Computed values

formula  space group  case  theory  remark  result
Ni3ZnC  Pm-3m, #221  aluminum substitutional on zinc, 1 in 8  r2SCAN meta-GGA  -  electronic density of states near the Fermi level (within about 0.4 eV) 0.644 states/eV per atom
Y2FeZnC  P4/mmm  Ni substituting for Fe, 1 in 6  GAM  -  electronic density of states near the Fermi level (within about 0.4 eV) 0.539 states/eV per atom
Nb3Rh  Pm-3n, #223  gold substitutional on rhodium, 25% Au  v2-sregTM  -  electronic density of states near the Fermi level (within about 0.4 eV) 1.008 states/eV per atom
NbPd2  Immm  Zn substituting for Pd, 1 in 18  DFT (PBEsol)  -  electronic density of states near the Fermi level (within about 0.4 eV) 0.606 states/eV per atom
Ti2MoBi  P4/mmm, #123  neutral vacancy on the bismuth sublattice, 32-atom cell  DFT-LDA  -  electronic density of states near the Fermi level (within about 0.4 eV) 0.766 states/eV per atom
Y2PdGa  P21/m, #11  gold substitutional on palladium, 1 in 8  r2SCAN+SOC  -  electronic density of states near the Fermi level (within about 0.4 eV) 0.620 states/eV per atom
Ti2CoCu3Al2  Pm, #6  neutral cobalt-on-copper antisite defect (next to 3 Al, 2 Co, 2 Cu and 2 Ti), 32-atom cell  HISS  -  electronic density of states near the Fermi level (within about 0.4 eV) 0.396 states/eV per atom
SrNi12B6  R-3m, #166  -  r2SCAN+SOC  -  electronic density of states near the Fermi level (within about 0.4 eV) 0.492 states/eV per atom
Ta2AgAl3  P63/mmc  -  DFT (PBEsol)  -  electronic density of states near the Fermi level (within about 0.4 eV) 0.315 states/eV per atom; Voigt–Reuss–Hill shear modulus 104.2 GPa; Young's modulus E in the Hill approximation 258.6 GPa; C11 297.9 GPa; C12 85.72 GPa; C13 99.04 GPa
MgW4Ir5  P4/mmm, #123  -  BEEF-vdW  doubtful  electronic density of states near the Fermi level (within about 0.4 eV) 0.578 states/eV per atom
ScTiCu4GaAl  P4/mmm  -  HSE06 hybrid DFT  -  electronic density of states near the Fermi level (within about 0.4 eV) 0.227 states/eV per atom
La2Rh4AlGe3  P-4m2, #115  -  OFR2  -  electronic density of states near the Fermi level (within about 0.4 eV) 0.638 states/eV per atom